Calculated properties

otherwise clean GaP(110) surface, reaction CH3* → CH3(g) (desorption of a radical) at a surface Ga atom, next to an unterminated P atom, 1.25 nm² supercell by RPBE//r2SCAN+rVV10 (remark: not checked against measurements) => desorption energy 0.91 eV
otherwise H-covered diamond(110), reaction NH2* → NH2(g) (desorption of a radical) at a surface C atom, a neighbouring C bears H, 1.07 nm² cell by rev-vdW-DF2//r2SCAN+rVV10 (remark: not checked against measurements) => desorption energy 3.26 eV